First-principles data

Within PBEsol, RuAl (#221) ((110)[1-10] shear loading, all other σij = 0) is found to have a true shear stress (at 21% shear strain) of 17.3 GPa, a true shear stress (at 22.3% shear strain) of 17.8 GPa, a true shear stress (at 23.4% shear strain) of 17.6 GPa and a true shear stress (at 24.5% shear strain) of 16.9 GPa. Ta (#229) ((110)[001] shear loading, all other σij = 0) was studied in PBEsol (remark: past the first instability in r2SCAN), where its true shear stress (at 17.5% shear strain) equals 10.6 GPa, its true shear stress (at 21% shear strain) equals 12.4 GPa, its true shear stress (at 24.5% shear strain) equals 14.1 GPa, its true shear stress (at 28% shear strain) equals 15.8 GPa, its true shear stress (at 31.5% shear strain) equals 17.0 GPa and its true shear stress (at 35% shear strain) equals 17.4 GPa. SiC (#186) (4H structure, (10-10)[-12-10] shear strain applied, other strain components free to relax) was studied in PBEsol, where its true shear stress (at 1.4% shear strain) equals 2.68 GPa, its true shear stress (at 3.5% shear strain) equals 6.65 GPa, its true shear stress (at 7% shear strain) equals 13.1 GPa, its true shear stress (at 10.5% shear strain) equals 18.9 GPa, its true shear stress (at 14% shear strain) equals 24.1 GPa and its true shear stress (at 17.5% shear strain) equals 28.2 GPa. Within r2SCAN, Si (#227) (sheared along [11-2] on the (111) plane with hydrostatic pressure held at 4 GPa, remaining stresses relaxed, stress and strain referenced to the hydrostatically compressed crystal) is found to have a true shear stress (at 1.4% shear strain) of 0.84 GPa, a true shear stress (at 3.5% shear strain) of 2.05 GPa, a true shear stress (at 7% shear strain) of 3.87 GPa, a true shear stress (at 10.5% shear strain) of 5.36 GPa, a true shear stress (at 14% shear strain) of 6.46 GPa and a true shear stress (at 17.5% shear strain) of 7.26 GPa. Ordered Zn-for-Al substitution (1 per 8 Al sites) in AlN (#186) (wurtzite phase, neutral Al₇ZnN₈ cell with P3m1 symmetry, sheared on the (10-10) plane in the [-12-10] direction, all other stresses relaxed to zero) was studied in r2SCAN, where its true shear stress (at 21% shear strain) equals 16.7 GPa, its true shear stress (at 23.3% shear strain) equals 17.0 GPa, its true shear stress (at 24.5% shear strain) equals 17.0 GPa, its true shear stress (at 26.2% shear strain) equals 16.4 GPa and its true shear stress (at 28% shear strain) equals 14.2 GPa. InP (#216) ((110)[1-10] shear loading, all other σij = 0) was studied in r2SCAN, where its true shear stress (at 21% shear strain) equals 3.95 GPa, its true shear stress (at 24.5% shear strain) equals 4.40 GPa, its true shear stress (at 28% shear strain) equals 4.81 GPa, its true shear stress (at 31.5% shear strain) equals 5.18 GPa, its true shear stress (at 35% shear strain) equals 5.51 GPa and its true shear stress (at 38.5% shear strain) equals 5.71 GPa. TiSi₂ (#70) (C54 crystal, b axis shortest and c longest, [100](001) shear loading, all stresses but the applied shear relaxed) was studied in RPBE, where its true shear stress (at 21% shear strain) equals 13.6 GPa, its true shear stress (at 24.5% shear strain) equals 14.0 GPa, its true shear stress (at 26.2% shear strain) equals 13.7 GPa and its true shear stress (at 28% shear strain) equals 13.0 GPa. ZrB₂ (#191) (AlB₂-type, (11-22)[11-2-3] shear, other stress components relaxed) was studied in r2SCAN, where its true shear stress (at 1.4% shear strain) equals 2.62 GPa, its true shear stress (at 3.5% shear strain) equals 6.53 GPa, its true shear stress (at 7% shear strain) equals 12.9 GPa, its true shear stress (at 10.5% shear strain) equals 18.6 GPa, its true shear stress (at 14% shear strain) equals 24.3 GPa and its true shear stress (at 17.5% shear strain) equals 29.8 GPa.